{"formula": "CaCuAgSi₂", "sg": "I4̄m2, #119", "xc": "r²SCAN", "field gradient Vzz (Ca) [×10²¹ V/m²]": 0.74, "field gradient's asymmetry (Ca)": 0.00, "quadrupole coupling size (Ca) [MHz]": 0.732, "highest NQR line (Ca) [MHz]": 0.157, "field gradient Vzz (Cu) [×10²¹ V/m²]": -0.48, "field gradient's asymmetry (Cu)": 0.00}
{"formula": "Ta₅VRh₂", "sg": "P4̄m2, #115", "xc": "r²SCAN", "field gradient Vzz (V) [×10²¹ V/m²]": -0.50, "field gradient's asymmetry (V)": 0.00, "quadrupole coupling size (V) [MHz]": 0.625, "highest NQR line (V) [MHz]": 0.134, "field gradient Vzz (Rh) [×10²¹ V/m²]": 1.72, "field gradient's asymmetry (Rh)": 0.40}
{"formula": "Co₃Sb₅As", "sg": "P2/m, #10", "xc": "r²SCAN", "field gradient Vzz (As) [×10²¹ V/m²]": -11.6, "field gradient's asymmetry (As)": 0.23, "quadrupole coupling size (As) [MHz]": 87.5, "highest NQR line (As) [MHz]": 44.1}
{"formula": "Ba2Ag3Al", "sg": "Fmmm", "xc": "r²SCAN", "field gradient Vzz (Al) [×10²¹ V/m²]": 1.10, "field gradient's asymmetry (Al)": 0.22, "quadrupole coupling size (Al) [MHz]": 3.91, "highest NQR line (Al) [MHz]": 1.16}
{"formula": "CaYFe₂O₆", "sg": "Pmn2₁, #31", "xc": "r2SCAN+U", "field gradient Vzz (Fe) [×10²¹ V/m²]": 4.25, "field gradient's asymmetry (Fe)": 0.55}
{"formula": "Li₂La₂Ti₃O₁₀", "sg": "I4/mmm, #139", "xc": "r²SCAN", "field gradient Vzz (Li) [×10²¹ V/m²]": 0.22, "field gradient's asymmetry (Li)": 0.00, "quadrupole coupling size (Li) [MHz]": 0.215, "highest NQR line (Li) [MHz]": 0.108, "field gradient Vzz (La) [×10²¹ V/m²]": 1.76, "field gradient's asymmetry (La)": 0.00}
{"formula": "Pt₃Ge", "sg": "C2/m, #12", "xc": "r²SCAN", "field gradient Vzz (Ge) [×10²¹ V/m²]": -4.68, "field gradient's asymmetry (Ge)": 0.10, "quadrupole coupling size (Ge) [MHz]": 22.2, "highest NQR line (Ge) [MHz]": 3.69}
{"formula": "Ba₂LaAg₅O₆", "sg": "C2/m, #12", "xc": "r²SCAN", "field gradient Vzz (Ba) [×10²¹ V/m²]": -3.52, "field gradient's asymmetry (Ba)": 0.76, "quadrupole coupling size (Ba) [MHz]": 20.1, "highest NQR line (Ba) [MHz]": 11.0, "field gradient Vzz (La) [×10²¹ V/m²]": 8.86, "field gradient's asymmetry (La)": 0.19}
{"formula": "TaSeAt", "sg": "F-43m", "xc": "r2SCAN+rVV10", "field gradient Vzz (Ta) [×10²¹ V/m²]": 5.07, "field gradient's asymmetry (Ta)": 0.38, "quadrupole coupling size (Ta) [MHz]": 389, "highest NQR line (Ta) [MHz]": 82.1, "field gradient Vzz (Se) [×10²¹ V/m²]": 2.26, "field gradient's asymmetry (Se)": 0.15}
{"formula": "Mn₂Pt₅In", "sg": "Pbam, #55", "xc": "r²SCAN", "field gradient Vzz (Mn) [×10²¹ V/m²]": -1.36, "field gradient's asymmetry (Mn)": 0.68, "quadrupole coupling size (Mn) [MHz]": 10.9, "highest NQR line (Mn) [MHz]": 3.03, "field gradient Vzz (In) [×10²¹ V/m²]": -5.54, "field gradient's asymmetry (In)": 0.95}
{"formula": "BaLaPt₂Sb₂", "sg": "P3̄m1, #164", "xc": "r2SCAN+rVV10", "field gradient Vzz (Ba) [×10²¹ V/m²]": -3.75, "field gradient's asymmetry (Ba)": 0.00, "quadrupole coupling size (Ba) [MHz]": 21.4, "highest NQR line (Ba) [MHz]": 10.7, "field gradient Vzz (La) [×10²¹ V/m²]": -2.28, "field gradient's asymmetry (La)": 0.00}
{"formula": "Ta₄FeNi", "sg": "I422, #97", "xc": "r²SCAN", "field gradient Vzz (Ta) [×10²¹ V/m²]": 12.1, "field gradient's asymmetry (Ta)": 0.33, "quadrupole coupling size (Ta) [MHz]": 927, "highest NQR line (Ta) [MHz]": 197, "field gradient Vzz (Fe) [×10²¹ V/m²]": -0.29, "field gradient's asymmetry (Fe)": 0.00}
{"formula": "Mg₂Au₂Al₃", "sg": "C2/m, #12", "xc": "r²SCAN", "field gradient Vzz (Mg) [×10²¹ V/m²]": -1.13, "field gradient's asymmetry (Mg)": 0.63, "quadrupole coupling size (Mg) [MHz]": 5.45, "highest NQR line (Mg) [MHz]": 1.53}
{"formula": "K₃La(AsO₄)₂", "sg": "P2₁, #4", "xc": "r²SCAN", "field gradient Vzz (La) [×10²¹ V/m²]": -9.88, "field gradient's asymmetry (La)": 0.32, "quadrupole coupling size (La) [MHz]": 49.2, "highest NQR line (La) [MHz]": 10.4}
{"formula": "CsTaVS5", "sg": "P-1", "xc": "r2SCAN+rVV10", "field gradient Vzz (Cs) [×10²¹ V/m²]": -3.53, "field gradient's asymmetry (Cs)": 0.89, "quadrupole coupling size (Cs) [MHz]": 0.293, "highest NQR line (Cs) [MHz]": 0.057, "field gradient Vzz (Ta) [×10²¹ V/m²]": -10.9, "field gradient's asymmetry (Ta)": 0.44}
{"formula": "RbKBa₂Br₆", "sg": "R3, #146", "xc": "r2SCAN+rVV10", "field gradient Vzz (Rb) [×10²¹ V/m²]": 2.01, "field gradient's asymmetry (Rb)": 0.00, "quadrupole coupling size (Rb) [MHz]": 6.49, "highest NQR line (Rb) [MHz]": 3.25, "field gradient Vzz (K) [×10²¹ V/m²]": 0.56, "field gradient's asymmetry (K)": 0.00}
{"formula": "P₄ON₆", "sg": "Pnnm, #58", "xc": "r²SCAN", "field gradient Vzz (O) [×10²¹ V/m²]": 16.1, "field gradient's asymmetry (O)": 0.11, "quadrupole coupling size (O) [MHz]": 9.97, "highest NQR line (O) [MHz]": 2.98}
{"formula": "C₁₃H₁₁ClO₄", "sg": "P1̄, #2", "xc": "r2SCAN+rVV10", "field gradient Vzz (Cl) [×10²¹ V/m²]": 34.4, "field gradient's asymmetry (Cl)": 0.08, "quadrupole coupling size (Cl) [MHz]": 67.9, "highest NQR line (Cl) [MHz]": 34.0}
{"formula": "NbCoIrGa", "sg": "I4̄m2, #119", "xc": "r²SCAN", "field gradient Vzz (Nb) [×10²¹ V/m²]": -1.34, "field gradient's asymmetry (Nb)": 0.00, "quadrupole coupling size (Nb) [MHz]": 10.4, "highest NQR line (Nb) [MHz]": 1.73, "field gradient Vzz (Co) [×10²¹ V/m²]": -5.98, "field gradient's asymmetry (Co)": 0.00}
{"formula": "Tl2Au2PuSe4", "sg": "C2/m", "xc": "r2SCAN+rVV10", "field gradient Vzz (Tl) [×10²¹ V/m²]": -3.77, "field gradient's asymmetry (Tl)": 0.40}
{"formula": "Ba₂Mg₃Al", "sg": "R3̄m, #166", "xc": "r²SCAN", "field gradient Vzz (Ba) [×10²¹ V/m²]": -1.01, "field gradient's asymmetry (Ba)": 0.00, "quadrupole coupling size (Ba) [MHz]": 5.76, "highest NQR line (Ba) [MHz]": 2.88, "field gradient Vzz (Mg) [×10²¹ V/m²]": 0.19, "field gradient's asymmetry (Mg)": 0.76}
{"formula": "double perovskite LiSr₂ReO₆", "sg": "Fm3̄m, #225", "xc": "r²SCAN", "field gradient Vzz (Li) [×10²¹ V/m²]": 0.00, "field gradient Vzz (Sr) [×10²¹ V/m²]": 0.00, "field gradient Vzz (Re) [×10²¹ V/m²]": 0.00, "field gradient Vzz (O) [×10²¹ V/m²]": 0.22, "field gradient's asymmetry (O)": 0.00, "quadrupole coupling size (O) [MHz]": 0.136}
{"formula": "MgPd₇Te₂", "sg": "I4/mmm, #139", "xc": "r²SCAN", "field gradient Vzz (Mg) [×10²¹ V/m²]": 0.05, "field gradient's asymmetry (Mg)": 0.00, "quadrupole coupling size (Mg) [MHz]": 0.252, "highest NQR line (Mg) [MHz]": 0.076, "field gradient Vzz (Te) [×10²¹ V/m²]": -4.90, "field gradient's asymmetry (Te)": 0.00}
{"formula": "SrAg4Sn2", "sg": "P42/mnm", "xc": "r²SCAN", "field gradient Vzz (Sn) [×10²¹ V/m²]": -9.21, "field gradient's asymmetry (Sn)": 0.75}
{"formula": "Li₂DyYS₄", "sg": "P2/m, #10", "xc": "r²SCAN", "field gradient Vzz (Y) [×10²¹ V/m²]": 1.03, "field gradient's asymmetry (Y)": 0.02}
{"formula": "Hf₃RhPd₂Al₃", "sg": "P6̄2m, #189", "xc": "r²SCAN", "field gradient Vzz (Hf) [×10²¹ V/m²]": 5.62, "field gradient's asymmetry (Hf)": 0.28, "quadrupole coupling size (Hf) [MHz]": 458, "highest NQR line (Hf) [MHz]": 97.4, "field gradient Vzz (Rh) [×10²¹ V/m²]": 8.28, "field gradient's asymmetry (Rh)": 0.00}
{"formula": "TaMn₂", "sg": "Fd3̄m, #227", "xc": "r²SCAN", "field gradient Vzz (Ta) [×10²¹ V/m²]": 1.77, "field gradient's asymmetry (Ta)": 0.00, "quadrupole coupling size (Ta) [MHz]": 135, "highest NQR line (Ta) [MHz]": 29.0, "field gradient Vzz (Mn) [×10²¹ V/m²]": -1.52, "field gradient's asymmetry (Mn)": 0.36}
{"formula": "Zr₃Ti₂Al₄", "sg": "C2/m, #12", "xc": "r²SCAN", "field gradient Vzz (Ti) [×10²¹ V/m²]": 2.39, "field gradient's asymmetry (Ti)": 0.81, "quadrupole coupling size (Ti) [MHz]": 14.3, "highest NQR line (Ti) [MHz]": 2.85}
{"formula": "C12H14Cl2Te", "sg": "P-1", "xc": "r2SCAN+rVV10", "field gradient Vzz (Te) [×10²¹ V/m²]": -65.5, "field gradient's asymmetry (Te)": 0.65}
{"formula": "Ti₆NbIn₃", "sg": "P2₁/m, #11", "xc": "r²SCAN", "field gradient Vzz (Nb) [×10²¹ V/m²]": 8.14, "field gradient's asymmetry (Nb)": 0.13, "quadrupole coupling size (Nb) [MHz]": 63.0, "highest NQR line (Nb) [MHz]": 10.5}
{"formula": "Ba3SrTa2O9", "sg": "P63/mmc", "xc": "r²SCAN", "field gradient Vzz (Sr) [×10²¹ V/m²]": -10.4, "field gradient's asymmetry (Sr)": 0.00, "quadrupole coupling size (Sr) [MHz]": 76.5, "highest NQR line (Sr) [MHz]": 12.7, "field gradient Vzz (Ta) [×10²¹ V/m²]": 14.3, "field gradient's asymmetry (Ta)": 0.00}
{"formula": "Hf₄Nb₂Ga₃C₃", "sg": "C2/c, #15", "xc": "r²SCAN", "field gradient Vzz (Nb) [×10²¹ V/m²]": 3.30, "field gradient's asymmetry (Nb)": 0.34, "quadrupole coupling size (Nb) [MHz]": 25.5, "highest NQR line (Nb) [MHz]": 4.21}